Crystal & Symmetry & Theory & Formation energy [eV per atom] \\
\hline
orthorhombic Ag2SnTiS4 & Pmn2_1 & r2SCAN meta-GGA & -0.7 \\